| Compound | Space group | System | Theory | δ(Ir) relative to metallic Ir [mm/s] |
|---|---|---|---|---|
| TlPbIrO4 | Imma | 193Ir Mössbauer spectrum | r2SCAN | -0.54 |